Computed values

Task: estimate the GGA-PBE result for Ta3B7 (space group P6/m).
Answer: volume 9.5 Å³ per atom

Task: estimate the r²SCAN+rVV10 result for Si4O7(OH)2 (space group P2_1).
Answer: volume 12.5 Å³ per atom

Task: estimate the r²SCAN+rVV10 result for RbBa2Ta3O10 (space group P4/mmm).
Answer: density 7.28 g/cm³, energy above competing phases 18 meV/atom and cohesive energy 6.89 eV/atom

Task: estimate the r²SCAN+rVV10 result for K2AgFeI6 (space group P2_1/c).
Answer: volume 35.2 Å³ per atom

Task: estimate the r²SCAN+rVV10 result for AuPTe (space group P2_1).
Answer: net moment 0.00 μB per atom

Task: estimate the r²SCAN result for Mn2OsO6 (space group C2).
Answer: density 7.25 g/cm³ and cohesive energy 5.15 eV/atom

Q: What does GGA-PBE give for FeBe (space group P4/mmm)?
A: The energy of formation is -0.14 eV per atom.

Task: estimate the HSE result for Rb3Na2Lu5O10 (space group P-1).
Answer: computed band gap 4.83 eV

Task: estimate the r²SCANh result for Ba2Sr2Nb2O9 (space group P-3).
Answer: computed least direct gap 5.18 eV, density 5.35 g/cm³ and energy above competing phases -2 meV/atom

Q: What does r²SCAN+rVV10 give for Ba(OH)F·H2O (space group Pm)?
A: The density is 4.56 g/cm³ and the cohesive energy is 4.30 eV/atom.

Q: What does GGA-PBE give for gudmundite (FeSbS)?
A: The density is 6.80 g/cm³, the energy above competing phases is 67 meV/atom, the cohesive energy is 3.85 eV/atom and the states at Fermi level is 0.02 per eV per atom.
As measured, FeSbS (P21/c) has a density of 6.72 g/cm³ (gudmundite, mineral, specific gravity).

Q: What does GGA-PBE give for NiAs-type PdSb?
A: The density is 8.96 g/cm³, the energy above competing phases is -33 meV/atom, the cohesive energy is 3.63 eV/atom and the states at Fermi level is 0.45 per eV per atom.
When PdSb (P63/mmc) is measured, the density is 9.41 g/cm³ (sudburyite, calculated from X-ray cell).